Computed values

| Formula | Symmetry | Case | Theory | Remark | Result |
|---|---|---|---|---|---|
| SrAg2AlGe | C2 | - | vdW-DF3-opt2 | - | mean density of states in a window of roughly ±0.4 eV centred on E_F 0.381 states/eV per atom |
| IrO4W | I41md | - | r2SCAN+SOC | - | mean density of states in a window of roughly ±0.4 eV centred on E_F 0.138 states/eV per atom; largest single-site spin moment (m_max) 0.858 μ_B; max. abs. orbital moment on a single atom 0.145 μ_B |
| Al5As6In | P-31m | uniaxial strain ∥ [1-100]: -1% | HSE03 | - | mean density of states in a window of roughly ±0.4 eV centred on E_F 0.261 states/eV per atom; strain energy 0.531 meV/atom; tension-positive uniaxial stress -0.933 GPa |
| HfTe6TiZr | P312 | - | rVV10 | - | mean density of states in a window of roughly ±0.4 eV centred on E_F 0.482 states/eV per atom; ω_max(Γ) of the simulation cell 212.9 cm^-1 |
| BPd2 | I4/mcm | - | DFT (r2SCAN) | - | mean density of states in a window of roughly ±0.4 eV centred on E_F 0.364 states/eV per atom; ω_max(Γ) of the simulation cell 272.8 cm^-1 |
| Co2Ni8PdPt | C2/m | - | DFT (PBEsol) | doubtful: it relaxed to a cell whose proportions differ from the given one's by over 8% | mean density of states in a window of roughly ±0.4 eV centred on E_F 1.368 states/eV per atom; spin polarisation near the Fermi level -66.21 %; isotropic shear modulus μ (Hill approximation) 108.6 GPa; E_VRH 281.4 GPa; ω_max(Γ) of the simulation cell 293.7 cm^-1; largest single-site spin moment (m_max) 1.826 μ_B |
| Ti2Mo2S5Se3 | P3m1 | +3.38% shear strain between [11-20] and [1-100] | DFT (r2SCAN) | - | mean density of states in a window of roughly ±0.4 eV centred on E_F 0.231 states/eV per atom |
| N6Ti2VZr3 | P-3m1 | - | hybrid DFT (HSE06) | - | mean density of states in a window of roughly ±0.4 eV centred on E_F 0.365 states/eV per atom |
| Li5AgCu4 | Cmmm | - | r2SCAN+SOC | - | mean density of states in a window of roughly ±0.4 eV centred on E_F 0.301 states/eV per atom |
| NbPd8Pt2Ta | C2/m | - | AM05 | - | mean density of states in a window of roughly ±0.4 eV centred on E_F 0.674 states/eV per atom |
| CuRh2Si | Immm | - | hybrid DFT (HSE06) | - | mean density of states in a window of roughly ±0.4 eV centred on E_F 0.264 states/eV per atom |
| HfIr2TiY | F222 | - | r2SCAN+SOC | - | mean density of states in a window of roughly ±0.4 eV centred on E_F 0.782 states/eV per atom; mixing energy relative to YTi2Ir2 and YHf2Ir2 in the I4/mmm structure 22.22 meV/atom |
| Nb3O8Se | C2/m | - | DFT (r2SCAN) | - | mean density of states in a window of roughly ±0.4 eV centred on E_F 0.564 states/eV per atom |
| Ni2PtAg3Bi6 | R-3 | +1% biaxial strain in the (0001) plane | r2SCAN+SOC | - | mean density of states in a window of roughly ±0.4 eV centred on E_F 0.392 states/eV per atom; strain energy 1.586 meV/atom; avg. in-plane stress (+ = tension) 1.067 GPa |
| Nb4Rh4Sn3Sb | P-43m | - | TM | - | mean density of states in a window of roughly ±0.4 eV centred on E_F 0.879 states/eV per atom |
| GeSiTa2Zr2 | Imma | +1% equibiaxial strain in (001) | r2SCAN+SOC | - | mean density of states in a window of roughly ±0.4 eV centred on E_F 0.419 states/eV per atom; strain energy 4.137 meV/atom; avg. in-plane stress (+ = tension) 3.483 GPa |
| C2Ge5PbSi6 | R3m | - | DFT (PBEsol) | - | mean density of states in a window of roughly ±0.4 eV centred on E_F 0.097 states/eV per atom; isotropic shear modulus μ (Hill approximation) 54.03 GPa; E_VRH 134.2 GPa; elastic tensor component C11 158.7 GPa; elastic tensor component C12 53.84 GPa; elastic tensor component C13 39.05 GPa |
| Co2NiRuSi8 | P4/mmm | +1% equibiaxial strain in (001) | DFT-LDA | doubtful | mean density of states in a window of roughly ±0.4 eV centred on E_F 0.372 states/eV per atom |
| BaCa2Ni4Si4Sr | I4mm | - | OFR2 | - | mean density of states in a window of roughly ±0.4 eV centred on E_F 0.687 states/eV per atom; mixing energy relative to BaCaNi2Si2 and SrCaNi2Si2 in the P4mm structure -0.200 meV/atom |
| NiSn | P63/mmc | - | DFT (PBEsol) | - | mean density of states in a window of roughly ±0.4 eV centred on E_F 0.509 states/eV per atom |
| Co2Cu3NiSn6 | R-3 | under 12 GPa | DFT-LDA | - | mean density of states in a window of roughly ±0.4 eV centred on E_F 0.515 states/eV per atom |
| LaLu2Ga2 | Fmmm | - | DFT (PBEsol) | - | mean density of states in a window of roughly ±0.4 eV centred on E_F 0.842 states/eV per atom |
| ordered PtSe1.75S0.25 | P3m1 | - | rVV10 | - | mean density of states in a window of roughly ±0.4 eV centred on E_F 0.283 states/eV per atom; isotropic shear modulus μ (Hill approximation) 31.37 GPa; E_VRH 78.67 GPa; ω_max(Γ) of the simulation cell 276.6 cm^-1; mixing energy relative to PtS2 and PtSe2 in the P-3m1 structure 3.981 meV/atom; isotropic Poisson ratio (VRH) 0.254 |
| Pt3STe3Se2 | R3 | - | DFT-LDA | - | mean density of states in a window of roughly ±0.4 eV centred on E_F 0.334 states/eV per atom |
| Mo6Ta4TiZr | C2/m | under 2.5 GPa | DFT (PBEsol) | - | mean density of states in a window of roughly ±0.4 eV centred on E_F 0.976 states/eV per atom |
| Ge2Ru | I4/mcm | - | DFT (r2SCAN) | - | mean density of states in a window of roughly ±0.4 eV centred on E_F 0.494 states/eV per atom; ω_max(Γ) of the simulation cell 279.7 cm^-1; unscreened plasma energy averaged over polarisation directions 5.979 eV; Drude ħω_p (ab-plane component) 6.151 eV; free-carrier plasma energy in the c direction 5.619 eV; direction-averaged ρλ 9.955 10⁻¹⁶ Ω m² |
| AlGaLu4Pt4 | C2/m | - | HISS | - | mean density of states in a window of roughly ±0.4 eV centred on E_F 0.435 states/eV per atom; mixing energy relative to Lu2Pt2Al and Lu2Pt2Ga in the Immm structure -2.263 meV/atom |
| Cu2In3PdY3 | P-62m | - | TM | - | mean density of states in a window of roughly ±0.4 eV centred on E_F 0.591 states/eV per atom |
| Al3Fe6Si2V | Cmmm | ε = +1.6% along [001], all other strain components zero | DFT (PBEsol) | - | mean density of states in a window of roughly ±0.4 eV centred on E_F 0.763 states/eV per atom; strain energy 3.154 meV/atom; tension-positive uniaxial stress 5.654 GPa |
| As2IrMnSr | F222 | - | DFT-LDA | - | mean density of states in a window of roughly ±0.4 eV centred on E_F 0.596 states/eV per atom; largest single-site spin moment (m_max) 2.086 μ_B |
| Cr3FeV4 | C2 | - | DFT (PBEsol) | - | mean density of states in a window of roughly ±0.4 eV centred on E_F 0.731 states/eV per atom; isotropic shear modulus μ (Hill approximation) 100.7 GPa; E_VRH 265.9 GPa; ω_max(Γ) of the simulation cell 336.4 cm^-1; mixing energy relative to VCr and VFe in the Imma structure -31.03 meV/atom; isotropic Poisson ratio (VRH) 0.320 |
| HfNb2S8Sn | P2/m | - | HSE06+D3(BJ) | - | mean density of states in a window of roughly ±0.4 eV centred on E_F 0.308 states/eV per atom |